{"compound": "Mo6W", "space_group": "I4/mmm", "method": "EAM (force field)", "C44 [GPa]": 118.2, "Poisson's ratio (Hill)": 0.300, "longitudinal sound velocity vl (polycrystalline) [km s⁻¹]": 6.235, "polycrystalline transverse sound velocity [km s⁻¹]": 3.333, "Debye temperature from elastic wave velocities [K]": 442.6}
{"compound": "Ti2FeIr", "space_group": "P4/mmm", "method": "PET-OMat-S (machine-learned potential)", "C44 [GPa]": 69.36, "Poisson's ratio (Hill)": 0.357, "longitudinal sound velocity vl (polycrystalline) [km s⁻¹]": 5.090, "polycrystalline transverse sound velocity [km s⁻¹]": 2.402, "Debye temperature from elastic wave velocities [K]": 333.3}
{"compound": "GaCdAsSe", "space_group": "R3m", "method": "r²SCAN", "C44 [GPa]": 24.29, "Poisson's ratio (Hill)": 0.296, "longitudinal sound velocity vl (polycrystalline) [km s⁻¹]": 4.248, "polycrystalline transverse sound velocity [km s⁻¹]": 2.288, "Debye temperature from elastic wave velocities [K]": 258.3}
{"compound": "ordered In0.2Ga0.8As", "space_group": "I-4m2", "method": "GGA-PBEsol", "C44 [GPa]": 48.51, "Poisson's ratio (Hill)": 0.256, "empirical-model Hv [GPa]": 5.810, "longitudinal sound velocity vl (polycrystalline) [km s⁻¹]": 4.666, "polycrystalline transverse sound velocity [km s⁻¹]": 2.674, "Debye temperature from elastic wave velocities [K]": 307.9}